Crystal  Symmetry  Method  Interband imaginary permittivity ε″ at 3 eV  Interband imaginary permittivity ε″ at 5 eV
MgCuAl  Cmcm  DFT-r2SCAN  13  3.9
MgZn₃Sb₃  No. 148  DFT-r2SCAN  21  9.3